Simulation summary

Q: What does r2SCAN+rVV10 give for a stack of two WSSe monolayers with opposing dipoles (S-W-Se/Se-W-S) in the AbA BcB arrangement (P = 1 GPa along the layer normal, ABC notation starting at the bottom, uppercase for anion sites) (remark: not checked against measurements)?
A: The electron transfer from the lower layer to the upper is 1.43 ×10¹² cm⁻².